Simulation summary

We ran r2SCAN+rVV10 on Ta_2 cluster on the clean AlN(10-10) surface (most stable structure located, not reacted with the substrate) (remark: this method missed its lab check; rests on an intact structure that is metastable against reacting with the surface) and found that its Eb = [n E_adatom/slab − E_cluster/slab − (n − 1) E_slab]/n is 0.61 eV, its E_(N−1) + E1 − EN (adsorbed clusters and isolated adatom) is 1.21 eV, its per-atom energy with the bulk metal as zero is 3.06 eV and its cluster binding energy per atom with respect to atoms in vacuum (> 0 if bound) is 5.24 eV. When an O atom (bonded to 2 In and 1 Ga; 3.40 Å from the defect) at an O vacancy holding one H (charge +1; as H on metal; the missing O was bonded to 1 In, 1 Ga and 1 Zn; nearest metals Ga at 1.8 Å, Zn at 2.1 Å, In at 2.4 Å, Zn at 3.0 Å and Ga at 3.5 Å) in InGaZnO4 in the amorphous phase is calculated with LAK on r2SCAN geometries (remark: such values missed their lab check; a learned potential made the glass; includes a lasting rearrangement of the glass), the C_Q (e²qQ/h) of ¹⁷O is 6.20 MHz. When a 2-atom Ru cluster on α-cristobalite SiO2(101) with 4.9 Si-CH3 per nm² (lowest form found, unreacted with the surface) is calculated with DFT-PBEsol (remark: the same calculation in r2SCAN+rVV10 missed its lab check; rests on an intact structure that is metastable against reacting with the surface; its magnetic state differs between methods; the flat form isn't level), the Eb = [n E_adatom/slab − E_cluster/slab − (n − 1) E_slab]/n is 0.93 eV, the E_(N−1) + E1 − EN (adsorbed clusters and isolated adatom) is 1.85 eV, the per-atom energy with the bulk metal as zero is 5.26 eV and the cluster binding energy per atom with respect to atoms in vacuum (> 0 if bound) is 2.51 eV. When a C atom (in CH3; bonded to 3 H, and to 3 W of the surface; one of 2 alike) of reacted InMe3 (split into CH3In (on W) and 2 × CH3 (on W)) on clean W(110) (adsorbed at a surface density of 0.88 × 10¹⁴ per cm²) is calculated with r2SCAN on r2SCAN+rVV10 geometries (remark: other products may be lower), the ground-state Bader charge of C is -0.68 e, the QTAIM charge of C in the presence of the core hole, including the hole's charge is -1.31 e and the ΔN_Bader of the adsorbate (core-hole state minus ground state, overestimates charge transfer) is 0.62. When an O atom (neighbours In at 2.07 Å (which has 6 O), In at 2.11 Å (5 O), In at 2.12 Å (5 O)) in amorphous In-Ga-Zn-O (In:Ga:Zn = 2:1:1) (undefected host, quenched structure no. 4, broadening width 1 eV, energies corrected to reproduce the experimental peak in ZnO) is calculated with r2SCAN with half a core hole (remark: such values missed their lab check; a learned potential made the glass), the O K-edge absorption onset at a cross section of 0.25 Mb is 531.04 eV, the intensity-weighted mean energy of the O K-edge absorption (528–548 eV) is 538.45 eV, the photon energy of the 1st of 4 absorption maxima at the oxygen K edge is 534.4 eV, the O K-edge absorption peak energy (2nd of 4 peaks) is 537.3 eV, the O K-edge absorption peak energy (3rd of 4 peaks) is 539.4 eV and the position of the 4th of 4 absorption peaks at the O K edge is 544.4 eV. When the fragmentation of surface-bound SiH3SiH2SiH2 into surface-bound SiH3SiH2 and SiH2 on the silicon-terminated (10-11) face of MoSi2 in its hexagonal form is calculated with harmonic transition-state theory on rev-vdW-DF2 (remark: this method missed its lab check on barriers; a bond is so stretched that an adsorbate may be little more than its pieces; the saddle has no imaginary mode on a rigid slab; a lower path, on which other bonds change too, may exist; the barrier may be far too high, as the path may not begin at the reactant's lowest pose), the lg(k_fwd/s⁻¹) at 200 °C is 6.8, the lg(k_fwd/s⁻¹) at 300 °C is 8.0, the lg(k_fwd/s⁻¹) at 400 °C is 8.8 and the lg(k_rev/s⁻¹) at 300 °C, site-normalised, unit coverages is 2.9. We ran RPBE//rev-vdW-DF2 on Al(CH3CH(CH3)O)(N(CH3)2) adsorbed on Al-terminated γ-TiAl(110) (remark: the same calculation in rev-vdW-DF2 missed its lab check) and found that its reaction energy of formation from solid aluminum and the gases CH4, H2O, NH3 and H2 is 2.98 eV. We ran r2SCAN on r2SCAN+rVV10 geometries on an S atom (bonded to 2 H, and to Co of the surface) of intact adsorbed H2S on adsorbate-free (111) surface of CoSi2 with Si/Co/Si as its top three atomic layers (adsorbed at a surface density of 0.91 × 10¹⁴ per cm²) (remark: at best metastable, as a reacted form is lower) and found that its ground-state Bader charge of S is 0.08 e, its QTAIM charge of S in the presence of the core hole, including the hole's charge is -0.18 e and its ΔN_Bader of the adsorbate (core-hole state minus ground state, overestimates charge transfer) is 0.70. We ran scalar-relativistic PBE0 on the isolated neutral As–Sr diatomic system (most stable electronic state found, E = 0 for the dissociated atoms) (remark: not checked against measurements) and found that its two-body interaction energy at 2.2 Å separation is 0.244 eV and its two-body interaction energy at 2.4 Å separation is -0.610 eV. When MoCl5 adsorbed on a full inhibitor layer of octylphosphonic acid (bound by OctPO3H2 + NH2* → PC8H18O3* + NH3; 4.3 per nm²), less one molecule per cell, on amorphous Si3N4 with 4.3 NH2 and 4.3 NH per nm² (1.16 nm² cell) is calculated with transition-state theory on optB88-vdW//r2SCAN+rVV10 (remark: not checked against measurements; one patch of a glass that a learned potential made; the reference layer relaxed to a lower form; the slab has a lower form; with estimated vibrations), the log10 of the molecular desorption rate constant in s⁻¹ at 250 °C is 11.1, the log10 of the molecular desorption rate constant in s⁻¹ at 400 °C is 12.3 and the log10 of the molecular desorption rate constant in s⁻¹ at 550 °C is 13.1. We ran DFT-r2SCAN on diffusion of the N vacancy along the (11-22) twin boundary in WC-type TaN (remark: not checked against measurements) and found that its point-defect segregation energy from bulk TaN (negative if exothermic) is -1.61 eV. We ran DFT-r2SCAN on a melt-quenched W2C film of about 10 Å thickness between two fcc Ir(111) crystals (mean of 3 small samples, listed from the bottom up, close-packed rows parallel, the two leads aligned) (remark: this method missed its lab check; a learned potential made the glass) and found that its rigid work of separation at the weakest rigid cut is 4.16 J/m2 and its W_sep (relaxed) at the weakest rigid cut is 3.95 J/m2.